Calculated properties

With HSE06 hybrid DFT, we obtain for wurtzite Al0.75Sc0.25N with In on 12.5% of the cation sites (stress-free, one quasi-random Al30Sc12In6N48 cell, single domain) (remark: the same calculation in r2SCAN+rVV10 missed its lab check) a d33 piezoelectric coefficient of 13.4 pm/V, a d31 piezoelectric coefficient of -5.2 pm/V, a d15 piezoelectric coefficient of -3.1 pm/V and an effective piezoelectric coefficient d33,f of a clamped film along c of 8.17 pm/V.
With r2SCAN+rVV10, we obtain for orthorhombic Pca2_1 Hf0.5Zr0.5O2 doped with Ge on 6.25% of the cation sites, with uncompensated vacancies on 3.12% of the O sites (σ = 0, Hf15Zr15Ge2O62 SQS (one configuration), monodomain, direction 1 = longest axis, direction 3 = +P defined from the fluorite structure) (remark: not checked against measurements; functionals disagree widely) a d33 piezoelectric coefficient of -4.6 pm/V and an effective piezoelectric coefficient d33,f of a clamped film along c of -6.65 pm/V.
With DFT-LDA, we obtain for Be-Ti co-doped wurtzite AlN with 16.7% Be and 16.7% Ti on the cation sites (σ = 0, monodomain, single SQS configuration, Al32Be8Ti8N48) (remark: the same calculation in r2SCAN+rVV10 missed its lab check) a d33 piezoelectric coefficient of 17.2 pm/V, a d31 piezoelectric coefficient of -5.8 pm/V, a d15 piezoelectric coefficient of -1.6 pm/V and an effective piezoelectric coefficient d33,f of a clamped film along c of 10.90 pm/V.
With GGA-PBEsol, we obtain for magnesium-doped wurtzite ZnO, 25% of cation sites, column-ordered along the c direction (variable-cell relaxation to zero stress, Zn36Mg12O48 supercell, single-domain state) (remark: the same calculation in r2SCAN+rVV10 missed its lab check) a d33 piezoelectric coefficient of 13.4 pm/V, a d31 piezoelectric coefficient of -6.4 pm/V, a d15 piezoelectric coefficient of -12.3 pm/V and an effective piezoelectric coefficient d33,f of a clamped film along c of 6.67 pm/V.
Calculations on Mg-Si co-doped wurtzite GaN with 16.7% Mg and 16.7% Si on the cation sites (σ = 0, monodomain, single SQS configuration, Ga32Mg8Si8N48) with r2SCAN+rVV10 (remark: this method missed its lab check) yield a d33 piezoelectric coefficient of 3.5 pm/V, a d31 piezoelectric coefficient of -1.7 pm/V, a d15 piezoelectric coefficient of -3.2 pm/V and an effective piezoelectric coefficient d33,f of a clamped film along c of 2.55 pm/V.
With r2SCAN meta-GGA, we obtain for Zn-Zr co-doped wurtzite AlN with 25% Zn and 25% Zr on the cation sites (σ = 0, monodomain, single SQS configuration, Al24Zn12Zr12N48) (remark: the same calculation in r2SCAN+rVV10 missed its lab check) a d33 piezoelectric coefficient of 22.3 pm/V, a d31 piezoelectric coefficient of -8.0 pm/V, a d15 piezoelectric coefficient of -3.3 pm/V and an effective piezoelectric coefficient d33,f of a clamped film along c of 12.92 pm/V.
Calculations on polar o-phase HfO2 (Pca2_1) doped with Al on 6.25% of cation sites, with 1.56% of the O sites vacant for charge compensation and a further 1.56% vacant uncompensated (σ = 0, Hf30Al2O62 SQS (one configuration), monodomain, direction 1 = longest axis, direction 3 = +P defined from the fluorite structure) with HSE06 hybrid DFT (remark: not checked against measurements) yield a d33 piezoelectric coefficient of -1.9 pm/V, a d31 piezoelectric coefficient of -5.6 pm/V, a d32 piezoelectric coefficient of -1.0 pm/V, a d15 piezoelectric coefficient of -7.5 pm/V, a d24 piezoelectric coefficient of 8.7 pm/V and an effective piezoelectric coefficient d33,f of a clamped film along c of -3.44 pm/V.
With DFT-LDA, we obtain for Ca-Ta co-doped wurtzite AlN with 16.7% Ca and 8.33% Ta on the cation sites (σ = 0, monodomain, single SQS configuration, Al36Ca8Ta4N48) (remark: the same calculation in r2SCAN+rVV10 missed its lab check) a d33 piezoelectric coefficient of 13.0 pm/V, a d31 piezoelectric coefficient of -5.1 pm/V, a d15 piezoelectric coefficient of -5.4 pm/V and an effective piezoelectric coefficient d33,f of a clamped film along c of 7.88 pm/V.
With r2SCAN+rVV10, we obtain for Gd,Nb-codoped polar orthorhombic HfO2 (Pca2₁) with 12.5% Gd and 12.5% Nb on the cation sites (σ = 0, Hf24Gd4Nb4O64 SQS (one configuration), monodomain, direction 1 = longest axis, direction 3 = +P defined from the fluorite structure) (remark: not checked against measurements) a d33 piezoelectric coefficient of -3.2 pm/V, a d31 piezoelectric coefficient of -4.6 pm/V, a d32 piezoelectric coefficient of -2.0 pm/V, a d15 piezoelectric coefficient of -3.6 pm/V, a d24 piezoelectric coefficient of 9.1 pm/V and an effective piezoelectric coefficient d33,f of a clamped film along c of -5.12 pm/V.
With DFT-LDA, we obtain for wurtzite Ga0.75Sc0.25N with Lu on 4.17% of the cation sites (stress-free, one quasi-random Ga34Sc12Lu2N48 cell, single domain) (remark: the same calculation in r2SCAN+rVV10 missed its lab check) a d33 piezoelectric coefficient of 11.8 pm/V, a d31 piezoelectric coefficient of -4.7 pm/V, a d15 piezoelectric coefficient of -3.8 pm/V and an effective piezoelectric coefficient d33,f of a clamped film along c of 7.02 pm/V.
Calculations on w-AlN:(Ti,C) with Ti substituting 2.08% of cations and C substituting 2.08% of anions (σ = 0, monodomain, single SQS configuration, Al47TiCN47) with r2SCAN meta-GGA (remark: the same calculation in r2SCAN+rVV10 missed its lab check) yield a d33 piezoelectric coefficient of 5.2 pm/V, a d31 piezoelectric coefficient of -2.1 pm/V, a d15 piezoelectric coefficient of -2.3 pm/V and an effective piezoelectric coefficient d33,f of a clamped film along c of 3.99 pm/V.
With GGA-PBEsol, we obtain for wurtzite Al0.75Sc0.25N with Gd on 2.08% of the cation sites (stress-free, one quasi-random Al35Sc12GdN48 cell, single domain) (remark: the same calculation in r2SCAN+rVV10 missed its lab check) a d33 piezoelectric coefficient of 18.3 pm/V, a d31 piezoelectric coefficient of -6.8 pm/V, a d15 piezoelectric coefficient of -3.3 pm/V and an effective piezoelectric coefficient d33,f of a clamped film along c of 10.47 pm/V.
With r2SCAN+rVV10, we obtain for Mg-substituted wurtzite ZnO (50% of all cation sites) with substitution limited to every second c-plane cation layer (variable-cell relaxation to zero stress, Zn24Mg24O48 supercell, single-domain state) (remark: this method missed its lab check) a d33 piezoelectric coefficient of 17.8 pm/V, a d31 piezoelectric coefficient of -7.7 pm/V, a d15 piezoelectric coefficient of -9.8 pm/V and an effective piezoelectric coefficient d33,f of a clamped film along c of 8.72 pm/V.
Calculations on ZnO (wurtzite), Al content 12.5% of cation sites, compensating cation vacancies 6.25% of cation sites (σ = 0, monodomain, single SQS configuration, Zn39Al6O48) with r2SCAN+rVV10 (remark: this method missed its lab check) yield a d33 piezoelectric coefficient of 14.2 pm/V, a d31 piezoelectric coefficient of -6.8 pm/V, a d15 piezoelectric coefficient of -13.0 pm/V and an effective piezoelectric coefficient d33,f of a clamped film along c of 7.19 pm/V.
With HSE06 hybrid DFT, we obtain for wurtzite GaN with Sc on 50% of the cation sites, with the dopants confined to every second basal plane (stress-free, Ga24Sc24N48 cell, single domain) (remark: the same calculation in r2SCAN+rVV10 missed its lab check) a d33 piezoelectric coefficient of 12.9 pm/V, a d31 piezoelectric coefficient of -4.9 pm/V, a d15 piezoelectric coefficient of -4.5 pm/V and an effective piezoelectric coefficient d33,f of a clamped film along c of 7.32 pm/V.
With DFT-LDA, we obtain for wurtzite GaN with Li on 8.33% of the cation sites and Nb on 8.33% of the cation sites (stress-free, one quasi-random Ga40Li4Nb4N48 cell, single domain) (remark: the same calculation in r2SCAN+rVV10 missed its lab check) a d33 piezoelectric coefficient of 4.6 pm/V, a d31 piezoelectric coefficient of -2.2 pm/V, a d15 piezoelectric coefficient of -3.1 pm/V and an effective piezoelectric coefficient d33,f of a clamped film along c of 3.16 pm/V.
With r2SCAN+rVV10, we obtain for Mg-Hf co-doped wurtzite AlN with 12.5% Mg and 12.5% Hf on the cation sites (σ = 0, monodomain, single SQS configuration, Al36Mg6Hf6N48) (remark: this method missed its lab check) a d33 piezoelectric coefficient of 15.3 pm/V, a d31 piezoelectric coefficient of -5.5 pm/V, a d15 piezoelectric coefficient of -2.5 pm/V and an effective piezoelectric coefficient d33,f of a clamped film along c of 9.89 pm/V.
With HSE06 hybrid DFT, we obtain for Mg-Ge co-doped wurtzite AlN with 12.5% Mg and 12.5% Ge on the cation sites (σ = 0, monodomain, single SQS configuration, Al36Mg6Ge6N48) (remark: the same calculation in r2SCAN+rVV10 missed its lab check) a d33 piezoelectric coefficient of 5.4 pm/V, a d31 piezoelectric coefficient of -2.3 pm/V, a d15 piezoelectric coefficient of -3.0 pm/V and an effective piezoelectric coefficient d33,f of a clamped film along c of 4.09 pm/V.
Calculations on polar orthorhombic (Pca21) HfO2 with Zr on 75% of the cation sites, with the dopants filling adjacent cation planes in turn, normal to the polar phase's c axis (stress-free, Zr24Hf8O64 cell, single domain, axis 1 the long one and 3 along the polarization as counted from fluorite) with HSE06 hybrid DFT (remark: not checked against measurements) yield a d33 piezoelectric coefficient of -1.7 pm/V, a d31 piezoelectric coefficient of -4.1 pm/V, a d32 piezoelectric coefficient of -2.2 pm/V, a d15 piezoelectric coefficient of -3.7 pm/V, a d24 piezoelectric coefficient of 6.7 pm/V and an effective piezoelectric coefficient d33,f of a clamped film along c of -3.43 pm/V.
Calculations on Zn-Si co-doped wurtzite GaN with 4.17% Zn and 4.17% Si on the cation sites (σ = 0, monodomain, single SQS configuration, Ga44Zn2Si2N48) with r2SCAN+rVV10 (remark: this method missed its lab check) yield a d33 piezoelectric coefficient of 2.6 pm/V, a d31 piezoelectric coefficient of -1.4 pm/V, a d15 piezoelectric coefficient of -3.2 pm/V and an effective piezoelectric coefficient d33,f of a clamped film along c of 1.95 pm/V.
Calculations on polar Pca21 ZrO2 containing 6.25 La atoms per 100 cation sites and 1.56 compensating vacancies per 100 O sites (dopants successively filling adjacent cation sheets normal to [001]) (mechanically free, Zr30La2O63 cell, monodomain, long axis as 1, polarization as 3, sign of P taken from the fluorite reference) with GGA-PBEsol (remark: not checked against measurements) yield a d33 piezoelectric coefficient of -3.2 pm/V, a d31 piezoelectric coefficient of -1.1 pm/V, a d32 piezoelectric coefficient of -4.9 pm/V, a d15 piezoelectric coefficient of -2.9 pm/V, a d24 piezoelectric coefficient of 10.6 pm/V and an effective piezoelectric coefficient d33,f of a clamped film along c of -5.17 pm/V.
With r2SCAN meta-GGA, we obtain for wurtzite Al0.67Sc0.33N alloyed with Gd at 16.7% of the cation sites (σ = 0, monodomain, single SQS configuration, Al24Sc16Gd8N48) (remark: the same calculation in r2SCAN+rVV10 missed its lab check) a d33 piezoelectric coefficient of 31.0 pm/V, a d31 piezoelectric coefficient of -11.9 pm/V, a d15 piezoelectric coefficient of -2.9 pm/V and an effective piezoelectric coefficient d33,f of a clamped film along c of 14.45 pm/V.
Calculations on wurtzite GaN:O with 6.25% anion-site substitution and 2.08% of cation sites vacant for charge compensation (variable-cell relaxation to zero stress, Ga47N45O3 supercell, single-domain state) with r2SCAN+rVV10 (remark: this method missed its lab check) yield a d33 piezoelectric coefficient of 2.8 pm/V, a d31 piezoelectric coefficient of -1.5 pm/V, a d15 piezoelectric coefficient of -3.6 pm/V and an effective piezoelectric coefficient d33,f of a clamped film along c of 2.01 pm/V.
Calculations on Mg-Zr co-doped wurtzite Al0.75Sc0.25N with 2.08% Mg and 2.08% Zr on the cation sites (σ = 0, monodomain, single SQS configuration, Al34Sc12ZrMgN48) with GGA-PBEsol (remark: the same calculation in r2SCAN+rVV10 missed its lab check) yield a d33 piezoelectric coefficient of 19.6 pm/V, a d31 piezoelectric coefficient of -7.2 pm/V, a d15 piezoelectric coefficient of -3.0 pm/V and an effective piezoelectric coefficient d33,f of a clamped film along c of 11.06 pm/V.
Calculations on Be-Ge co-doped wurtzite AlN with 25% Be and 25% Ge on the cation sites (σ = 0, monodomain, single SQS configuration, Al24Be12Ge12N48) with GGA-PBEsol (remark: the same calculation in r2SCAN+rVV10 missed its lab check) yield a d33 piezoelectric coefficient of 3.5 pm/V, a d31 piezoelectric coefficient of -1.5 pm/V, a d15 piezoelectric coefficient of -2.2 pm/V and an effective piezoelectric coefficient d33,f of a clamped film along c of 2.78 pm/V.
Calculations on ZnO (wurtzite), Al content 8.33% of cation sites, compensating cation vacancies 4.17% of cation sites (σ = 0, monodomain, single SQS configuration, Zn42Al4O48) with r2SCAN+rVV10 (remark: this method missed its lab check) yield a d33 piezoelectric coefficient of 13.3 pm/V, a d31 piezoelectric coefficient of -6.4 pm/V, a d15 piezoelectric coefficient of -13.6 pm/V and an effective piezoelectric coefficient d33,f of a clamped film along c of 6.66 pm/V.
With r2SCAN meta-GGA, we obtain for Zn-Si co-doped wurtzite GaN with 8.33% Zn and 8.33% Si on the cation sites (σ = 0, monodomain, single SQS configuration, Ga40Zn4Si4N48) (remark: the same calculation in r2SCAN+rVV10 missed its lab check) a d33 piezoelectric coefficient of 2.4 pm/V, a d31 piezoelectric coefficient of -1.3 pm/V, a d15 piezoelectric coefficient of -2.8 pm/V and an effective piezoelectric coefficient d33,f of a clamped film along c of 1.72 pm/V.
With GGA-PBEsol, we obtain for Ca-Ge co-doped wurtzite GaN with 16.7% Ca and 16.7% Ge on the cation sites (σ = 0, monodomain, single SQS configuration, Ga32Ca8Ge8N48) (remark: the same calculation in r2SCAN+rVV10 missed its lab check) a d33 piezoelectric coefficient of 4.9 pm/V, a d31 piezoelectric coefficient of -2.4 pm/V, a d15 piezoelectric coefficient of -4.5 pm/V and an effective piezoelectric coefficient d33,f of a clamped film along c of 3.17 pm/V.
Calculations on wurtzite GaN with Ca on 12.5% of the cation sites and Si on 12.5% of the cation sites (stress-free, one quasi-random Ga36Ca6Si6N48 cell, single domain) with GGA-PBEsol (remark: the same calculation in r2SCAN+rVV10 missed its lab check) yield a d33 piezoelectric coefficient of 4.0 pm/V, a d31 piezoelectric coefficient of -1.9 pm/V, a d15 piezoelectric coefficient of -4.2 pm/V and an effective piezoelectric coefficient d33,f of a clamped film along c of 2.81 pm/V.
With GGA-PBEsol, we obtain for ZrO2 in the polar orthorhombic Pca2_1 structure with Al replacing 6.25% and Ge replacing 3.12% of the cations, charge-balanced by vacancies on 1.56% of the O sites (σ = 0, Zr29Al2GeO63 SQS (one configuration), monodomain, direction 1 = longest axis, direction 3 = +P defined from the fluorite structure) (remark: not checked against measurements; the polar phase is strongly distorted) a d33 piezoelectric coefficient of -2.8 pm/V, a d31 piezoelectric coefficient of -4.9 pm/V, a d32 piezoelectric coefficient of -5.7 pm/V, a d15 piezoelectric coefficient of -8.7 pm/V, a d24 piezoelectric coefficient of 17.2 pm/V and an effective piezoelectric coefficient d33,f of a clamped film along c of -5.99 pm/V.
Calculations on polar o-HfO2 with 6.25% of the cations replaced by Er and 1.56% of the O sites left vacant as compensation (σ = 0, Hf30Er2O63 SQS (one configuration), monodomain, direction 1 = longest axis, direction 3 = +P defined from the fluorite structure) with HSE06 hybrid DFT (remark: not checked against measurements) yield a d33 piezoelectric coefficient of -1.6 pm/V, a d31 piezoelectric coefficient of -3.4 pm/V, a d32 piezoelectric coefficient of -1.6 pm/V, a d15 piezoelectric coefficient of -3.3 pm/V, a d24 piezoelectric coefficient of 5.6 pm/V and an effective piezoelectric coefficient d33,f of a clamped film along c of -2.98 pm/V.
Calculations on wurtzite Al0.83Sc0.17N with Ga on 50% of the cation sites (stress-free, one quasi-random Ga24Al16Sc8N48 cell, single domain) with HSE06 hybrid DFT (remark: the same calculation in r2SCAN+rVV10 missed its lab check) yield a d33 piezoelectric coefficient of 6.7 pm/V, a d31 piezoelectric coefficient of -2.8 pm/V, a d15 piezoelectric coefficient of -3.1 pm/V and an effective piezoelectric coefficient d33,f of a clamped film along c of 4.54 pm/V.